Simulation summary

Formula & Symmetry & Case & Theory & Remark & Result \\
\hline
ilmenite-type NiTiO3 & - & P dopant on a Ti site, substituted fraction x = 1/8 & DFT-HSE06 & not the ground state & calculated widest gap in the density of states around EF 3.654 eV; calculated ε(lowest unoccupied) − ε(highest occupied) 0.000 eV; cell spin magnetic moment 15 Bohr magnetons; maximum site-projected spin moment 1.707 Bohr magnetons \\
Nb2PdAl3 & P6_3/mmc & Hf dopant on a Nb site, substituted fraction x = 1/12 & MS0 & - & density of electronic states g(E) within roughly 0.4 eV on either side of the Fermi level 0.453 states/eV per atom \\
KFeAgF6 & C2 & neutral F-site vacancy (site 3 of 3), periodic cell with 27 atoms & DFT-PBEsol & doubtful & calculated widest gap in the density of states around EF 0.606 eV \\
TaW2S3Se3 & Cm & - & HSE06+D3(BJ) & doubtful: it includes the strain energy of another functional's geometry & enthalpy of formation -0.89 eV atom⁻¹ \\